First-principles data

## MgNi2O4 (P2/m)
r2SCAN results
calculated least direct gap: 0.80 eV

## half-Heusler LiMgSb
HSE06 results
calculated least direct gap: 2.49 eV
density: 3.50 g/cm³
energy above competing phases: -83 meV/atom

## AlC2KN4 (I4/mcm)
HSE06 results
calculated least direct gap: 5.11 eV

## Mo3O6(BO3)2 (P31m)
HSE06 results
calculated least direct gap: 3.53 eV